DFT results

P21/m NbSe3(001)/P42/mnm IrO2(100) was studied in r2SCAN+rVV10, where its ideal work of separation (W_sep) equals 1.13 J m⁻², its shortest nearest-neighbor distance across the interface equals 1.93 Å and its contact potential difference (CPD) equals -1.66 eV.
Al0.875Ga0.125As0.0625Sb0.9375/Hg0.0625Zn0.9375Te on GaSb(110) was studied in HSE06 + spin-orbit coupling, where its VBO (Al0.875Ga0.125As0.0625Sb0.9375 relative to Hg0.0625Zn0.9375Te) equals 0.373 eV, its calculated band gap of Al0.875Ga0.125As0.0625Sb0.9375 equals 1.441 eV and its calculated band gap of Hg0.0625Zn0.9375Te equals 1.774 eV.
P4mm BaTiO3(100)/P21/c Ag2SiS3(001) was studied in r2SCAN+rVV10, where its ideal work of separation (W_sep) equals 0.62 J m⁻², its shortest nearest-neighbor distance across the interface equals 2.38 Å and its interface dipole barrier equals -0.84 eV.
Within r2SCAN+rVV10 with HSE06 band edges, a P-4m2 InGaAs2(100) [zincblende (110)]/I-42m Cu2CdSiTe4(001) stack is found to have a VBO (InGaAs2 relative to Cu2CdSiTe4) of -0.18 eV and a CBO (InGaAs2 relative to Cu2CdSiTe4) of -0.76 eV.
Experiment gives Cd on CdTe a Schottky barrier for holes of 1.18 eV. Within r2SCAN with HSE06 band edges, Cd on CdTe(001) (remark: this method failed a lab check: a barrier's change between two contacts on one III–V crystal; this method failed a lab check: a barrier's change between two nitrides or other such compounds on Si or Ge) is found to have an electron Schottky barrier of 0.18 eV and a hole Schottky barrier of 1.06 eV.
Within r2SCAN with HSE06 band edges, Sn on GaSb(110) (remark: this method failed a lab check: a barrier's change between two contacts on one III–V crystal; this method failed a lab check: a barrier's change between two nitrides or other such compounds on Si or Ge) is found to have an electron Schottky barrier of 0.40 eV and a hole Schottky barrier of 0.14 eV.
Within r2SCAN+rVV10 with HSE06 band edges, the Fm-3m Pt(111)/R-3 ZnSnF6(01-12) contact (remark: this method failed a lab check: a barrier's change between two metals on one substrate) is found to have an electron Schottky barrier of 0.35 eV and a hole Schottky barrier of 5.98 eV.
Within r2SCAN+rVV10, Pm-3m LaMg(110) on Pm-3n Mo3Ge(110) is found to have an ideal work of separation (W_sep) of 3.01 J m⁻², a shortest nearest-neighbor distance across the interface of 2.55 Å and a contact potential difference (CPD) of -0.63 eV.
Within r2SCAN meta-GGA, the interface between ZrSi2 and Si(001), with N segregated at the interface is found to have an interfacial energy of 0.78 J m⁻².
Within r2SCAN+rVV10, I4/mcm TiSb2(112)/Pna21 MgSiN2(010) is found to have a shortest nearest-neighbor distance across the interface of 1.91 Å and an interface dipole barrier of 0.78 eV.
Within r2SCAN+rVV10, monolayer MoSe2 on In(101) is found to have an energy per unit area to separate the interface into unrelaxed slabs of 0.454 J m⁻², a vertical distance between the monolayer and the surface of 3.227 Å, a work function Φ of the contact of 3.916 eV and a vacuum-level shift ΔE_vac upon sheet adsorption of 0.262 eV.
Within r2SCAN+rVV10, Pbcn W2C(101)/Cmcm Pd3Te2(010) is found to have an ideal work of separation (W_sep) of 2.91 J m⁻², a shortest nearest-neighbor distance across the interface of 2.15 Å and a contact potential difference (CPD) of -0.44 eV.